Calculated properties

| crystal | symmetry | case | theory | remark | result |
|---|---|---|---|---|---|
| o-HfO2 | #29 | Si_Hf–O_i, in its lowest form at each charge | r²SCAN | not checked against measurements | relaxation volume of the defect with charge -2, electron chemical potential at the VBM 8.6 Å^3; relaxation volume (charge state -2, electron reservoir at the CBM) 5.0 Å^3; slope of defect formation energy vs. (001) biaxial tensile strain, charge state -2, Fermi level at VBM -15 meV/%; strain sensitivity of the charged-state formation energy at the VBM, q = -2, uniaxial tensile stress along [100], signed per unit tensile strain -9 meV/% |
| Si-doped polar orthorhombic ZrO2 (Pca2₁) with Si on 6.25% of cation sites | - | (001) film at -3% biaxial strain, one quasi-random Zr30Si2O64 cell, single domain, axis 1 the long one and 3 along the polarization as counted from fluorite | r²SCAN | not checked against measurements | C11 425 GPa; C22 352 GPa; C33 342 GPa; C23 147 GPa; C13 126 GPa; C12 190 GPa |
| the aqueous conversion of [Hg(H2O)6]²⁺ (octahedral, singlet) to [Hg(H2O)5]²⁺ (trigonal bipyramidal, singlet) | - | balanced by liquid water | PBE0-D3(BJ)/SMD//B3LYP-D4 with no outer waters | not checked against measurements | change in standard Gibbs free energy at 25 °C 5.3 kJ/mol |
| wurtzite BeO | - | B_Be center, charge +1, no free-carrier scattering, 1e20 defects/cm³, 300 K, relaxation-time approximation | HSE06 (partly with r2SCAN force constants) + T-matrix and Boltzmann transport | the same calculation in r2SCAN missed its lab check on dopants that give free carriers; the defect's scattering is probably a little low | frequency below which phonons contribute 50% of κL 8.7 THz; phonon mean free path (MFP) at which cumulative κ reaches 50% of the total 77 nm |